{"formula": "Ta₂VO₆", "sg": "P4₂/mnm", "case": "temperature: 300, grain: 50", "xc": "Boltzmann equation in r²SCAN+U", "remark": "without scattering by spins", "average lattice thermal conductivity at 300 K from the Boltzmann transport equation with r2SCAN+U [W/m-K]": 10.05, "r2SCAN+U BTE phonon thermal conductivity κ_ph in the direction of poorest heat conduction at 300 K [W/m-K]": 9.16, "r2SCAN+U Boltzmann-transport phonon thermal conductivity anisotropy factor (highest/lowest direction) at T = 300 K": 1.15, "mean phonon thermal conductivity κ_ph at 300 K and 50 nm grain size calculated using r2SCAN with a Hubbard U correction [W/m-K]": 5.4}
{"formula": "ScZr₄B₄C₃", "sg": "P-3m1", "xc": "r2SCAN", "phonon-limited resistivity at 300 K along the most conductive direction (r2SCAN) [μΩ·cm]": 13.01, "resistivity anisotropy ρ_max/ρ_min (r2SCAN)": 1.63, "phonon-limited resistivity at 77 K from the Ziman formula (r2SCAN) [μΩ·cm]": 0.62, "r2SCAN phonon-limited TCR at 300 K [% per K]": 0.527, "τ_Drude (300 K, r2SCAN) [fs]": 29.4, "ħω_p (r²SCAN) [eV]": 3.34}
{"formula": "Ta₅Ge₃", "sg": "I4/mcm", "xc": "r2SCAN", "ρ [g/cm³]": 14.12, "energy relative to competing phases [meV atom⁻¹]": -52, "crystal binding energy relative to isolated atoms [eV/atom]": 6.85, "electronic density of states at the Fermi level N(E_F) [per eV per atom]": 0.38}
{"formula": "CuMnCrO4", "sg": "P4122", "xc": "r²SCAN+U", "max. atomic moment [Bohr magnetons]": 3.13, "magnetisation μ_0M [T]": 0.97, "magnetic energy difference ΔE = E_other − E_FM (lowest-energy other order) [meV per magnetic atom]": 23}
{"formula": "HgZn3Sb8", "sg": "P21", "case": "(102) surface", "xc": "r2SCAN", "surface formation energy [J m-2]": 0.37}
{"formula": "C15 Laves phase BaPd₂(111) slab", "case": "different surface termination", "xc": "r2SCAN", "surface formation energy [J m-2]": 0.85}
{"formula": "Hf₂ZrMoO(001) slab", "sg": "P4/mmm", "xc": "PBEsol", "surface formation energy [J m-2]": 1.49}
{"formula": "V₂SiO₄", "sg": "Pmma", "xc": "r²SCAN+U", "elastic shear modulus [GPa]": 80, "Young's modulus E [GPa]": 206}